Ti6N2O (P-31m), (10-10) surface, 17.8 Å film / WC / work function 2.50 eV
Y2Nb2C3(110) (C2/m), 9.7 Å film / r2SCAN / work function 2.38 eV
TiMoSe4, As_Se center (next to 1 Mo and 2 Ti) in a sheet, 12.5% As / HSE06 (remark: doubtful) / work function 5.63 eV
Fe2PtNi(100) (I-4m2), 5.5 Å film / r2SCAN / work function 4.62 eV
TaRh4Al5(110) (P4/mmm), 8.3 Å film / optB88-vdW / work function 4.87 eV
Sn5S6Se4, Cl_S center (site 2 of 3) in a sheet, 1 in 12 / PBEsol (remark: doubtful) / work function 5.11 eV
CoPdNi2(11-20) (P3m1), 6.4 Å film / PBEsol / work function 4.68 eV
Co2PtNi2, (001) film, about 8 Å thick ({110} on the underlying tetragonal axes), with Mn for the outermost Co / r2SCAN / work function 3.54 eV